Computed values

| Compound | Symmetry | Case | Method | Remark | Result |
|---|---|---|---|---|---|
| B-Ta2O5 | C2/c | Fe on Ta's site | HSE06 hybrid DFT | a further charge may be stable; this method missed its lab check | highest stable charge q 1 e; minimum stable charge state -3 e |
| hydroxylated α-cristobalite SiO2(101) (single silanols, 4.9 OH/nm²) | - | C atom (in C3H9O4Si; bonded to 3 H and Si) of the adsorbed product of the step O-SiHMe(OEt)* + O3 → O-SiMe(OEt)(OOOH)* (earlier: SiHMe(OEt)2 binds at O-H and loses OEt as EtOH), at a coverage of 0.61/nm² | r²SCAN+rVV10 | the product may have lower forms | C–H bond length 1.09 angstrom; C–Si bond length 1.83 angstrom; perpendicular height above the outermost heavy atom of the adsorbate-free substrate 2.4 angstrom |
| amorphous In-Ga-Zn oxide (In:Ga:Zn = 1:4:1) | - | O atom (neighbours Ga at 1.77 Å (which has 4 O), Zn at 1.89 Å (3 O), Zn at 1.97 Å (4 O); 2.94 Å from the defect) at an O vacancy (charge +2; the missing O was bonded to 3 Ga; nearest metals Ga at 2.3 Å, Ga at 2.3 Å, Ga at 2.9 Å, Zn at 3.0 Å and Ga at 3.0 Å) | r2SCAN meta-GGA | not checked against measurements; a learned potential made the glass; includes a lasting rearrangement of the glass; without the cell's charged background, about 0.2 eV higher per unit of positive charge; with the core hole its sign may differ | initial-state ΔBE(O 1s) vs. the O mean in the defect-free film 0.21 eV; initial-state chemical shift of the O 1s XPS binding energy from the same atom's defect-free value 0.61 eV |
| reaction [Ca(C4H5O6)(H2O)7]⁺ ⇌ [Ca(C4H4O6)(H2O)5] + 2 H2O + H⁺ in aqueous solution | - | ligand, in any protonation state: L-tartrate | LC-ωPBE-D3(BJ)/SMD//B3LYP-D4 with no outer waters and a literature proton hydration energy | the same calculation in ωB97M-V/SMD missed its lab check; the method's mean absolute error on like measurements is 4.1 log units | ionisation constant pKa at 25 °C -0.1 |
| monoclinic HfO2 | P21/c | B on Hf's site, charge +3, B relaxed off the site, like an interstitial beside a vacancy | r2SCAN meta-GGA | - | smallest eigenvalue of the on-site force-constant matrix of B 11.8 eV/Å²; middle eigenvalue of the on-site force-constant matrix of B 34.8 eV/Å²; on-site force constant of B along the stiffest direction 47.4 eV/Å² |
| pristine Ni(111) | - | ordered monolayer of the sulfonic acid C8H18O3S (R-SO3H → RSO3* + ½ H2, R = octyl), molecular coverage 4.81 nm⁻², 1 per periodic cell | optB88-vdW on rev-vdW-DF2 geometries | not checked against measurements; uncertain by about 0.2 μB | Δμ_spin of the ferromagnetic slab (coated − uncoated) 0.2 μB per molecule |
| hydroxylated β-Ga2O3(010) surface (5.8 terminal OH nm⁻², 5.8 bridging OH nm⁻²) | - | reaction O-InCl2* + H2O → O-InCl(OH)* + HCl (co-reactant's ligand exchange; following O-H* + InCl3 → O-InCl2* + HCl; the grafted In is bonded to one O and two OH of the surface), 1.37 nm² slab cell | rev-vdW-DF2//r²SCAN+rVV10 | r2SCAN+rVV10 missed its lab check on barriers; the barrier may be largely the molecule's release from another site | barrier height referenced to the adsorbed state 1.01 eV; TS energy vs. separated reactants 0.27 eV; barrier for the back reaction of the adsorbed products 0.24 eV; overall kinetic barrier for reaction and desorption (largest cumulative climb between any state and a later one) 1.12 eV |
| uncovered (111) face of CoSi2 with a terminal silicon–cobalt–silicon trilayer | - | surface Si atom (bonded to 3 Co and 2 Si, and to N of the adsorbate; 0.1 Å above the adsorbate-free surface's top heavy atom; one of 3 alike) beside intact adsorbed HfCp(NMe2)3, at a coverage of 0.91/nm² | PBEsol ΔSCF on r²SCAN+rVV10 geometries | its lab check passed, but had no case like this; partly dissociated, with a bond stretched by over 18% | Si 2p3/2 core-level binding energy relative to E_F (calibrated against one experimental peak) 99.55 eV; Si 2p3/2 core-level shift with respect to the substrate line -0.03 eV |